First-principles data

With r²SCAN, we obtain for Au1 In1 Sr1 Zn2 [Imm2] an E_form of -0.46 eV/atom.
With r2SCAN+rVV10, we obtain for Bi2 Ca2 Zn1 [P21/c] an E_form of -0.78 eV/atom.
With r²SCAN, we obtain for Al2 Rh3 V1 [P4/mmm] an E_form of -0.90 eV/atom.
Calculations on Ag2 Pd3 Y3 [P63/mcm] with r²SCAN yield an E_form of -0.62 eV/atom.